Simulation summary

Q: What does B3LYP give for rutile O2Pb (uniaxial [100] strain of -1.5%) (remark: doubtful)?
A: The calculated band gap is 0.16 eV.
Measurements on unstrained O2Pb (β, P42/mnm) find an optical gap of 1.7 eV.

Q: What does TM give for ZnInAsSe [R3m] (+1% biaxial strain in the (0001) plane)?
A: The calculated band gap is 0.43 eV.

Q: What does HSE06 hybrid DFT give for SnSi2 [Imm2]?
A: The calculated band gap is 0.78 eV.

Q: What does WC give for Ga2MgO6Si [R3, no. 146]?
A: The calculated band gap is 3.36 eV.